DFT-r2SCAN predicts that F6MgOs (R-3, no. 148) has a bulk modulus B of 28 GPa.
DFT-r2SCAN gives ordered Hg0.25Cd0.75O (Pmn2_1, no. 31) a bulk modulus B of 94 GPa.
r2SCAN+U predicts that CaO9V4 (P4/n, no. 85) has a bulk modulus B of 65 GPa.
DFT-r2SCAN predicts that Ba4O40Ta25 (P2/m, no. 10) has a bulk modulus B of 200 GPa.
DFT-PBEsol predicts that BaAgO2 (P4/mmm) has a bulk modulus B of 98 GPa.
DFT-r2SCAN gives fluoborite (BF3Mg3O3) a bulk modulus B of 117 GPa.
DFT-r2SCAN predicts that Ge3Sc4 (I-43d, no. 220) has a bulk modulus B of 87 GPa.
DFT-r2SCAN gives AgSc4Zn3 (R-3m, no. 166) a bulk modulus B of 84 GPa.
DFT-r2SCAN gives CoO6Pt3 (Cmmm, no. 65) a bulk modulus B of 222 GPa.
r2SCAN+rVV10 gives RbLaSi(CN2)4 (I-4) a bulk modulus B of 24 GPa.
r2SCAN+rVV10 predicts that ordered CuGaTe0.5Se1.5 (C2, no. 5) has a bulk modulus B of 68 GPa.
r2SCAN+rVV10 predicts that As3In5Se3 (Cm, no. 8) has a bulk modulus B of 39 GPa.
DFT-PBEsol predicts that Hf2Pd3P3 (Pnma) has a bulk modulus B of 163 GPa.
DFT-r2SCAN predicts that PbFCl-type lanthanum fluoride selenide has a bulk modulus B of 88 GPa.
DFT-r2SCAN gives HoMn2Si2 (I4/mmm, no. 139) a bulk modulus B of 132 GPa.
r2SCAN+U gives FeGaMgO4 (P4_122, no. 91) a bulk modulus B of 191 GPa.
DFT-r2SCAN predicts that LaO6Ta2 (C2/m, no. 12) has a bulk modulus B of 141 GPa.
r2SCAN+rVV10 gives BiGaGe2 (I-42d, no. 122) a bulk modulus B of 55 GPa.
DFT-r2SCAN predicts that Nb3Te (Pm-3n) has a bulk modulus B of 177 GPa.
r2SCAN+U+rVV10 predicts that Br6FeIr (P-31c, no. 163) has a bulk modulus B of 22 GPa.
DFT-r2SCAN gives Sr10MnRu4O20 (I4/m) a bulk modulus B of 138 GPa.
DFT-r2SCAN gives Fe8Si (C2/m, no. 12) a bulk modulus B of 183 GPa.
r2SCAN+rVV10 gives In4Te3Se (P2/c) a bulk modulus B of 52 GPa.
DFT-r2SCAN gives tetragonal N3Nb4 a bulk modulus B of 301 GPa.
DFT-r2SCAN predicts that In2Mg2Se5 (P-3m1, no. 164) has a bulk modulus B of 27 GPa.
DFT-r2SCAN predicts that ScNi2Si2 (I4/mmm) has a bulk modulus B of 155 GPa.
DFT-r2SCAN gives AlPtY (Pnma, no. 62) a bulk modulus B of 121 GPa.
DFT-r2SCAN gives Ba3Cu2O5 (Immm, no. 71) a bulk modulus B of 98 GPa.
r2SCAN+rVV10 gives I3RbZn (Cmc2_1, no. 36) a bulk modulus B of 11 GPa.
r2SCAN+U gives BaGeO6Te (P312, no. 149) a bulk modulus B of 106 GPa.
DFT-r2SCAN predicts that ordered ZrGe1.5Si0.5 (Pmma, no. 51) has a bulk modulus B of 120 GPa.
DFT-r2SCAN gives K4Nb15O24 (C2/m, no. 12) a bulk modulus B of 170 GPa.